- W4RuRhAg2 (Pmma), periodic 2/2 multilayer: r²SCAN average distance from Rh to its 12 nearest neighbors 2.798 Å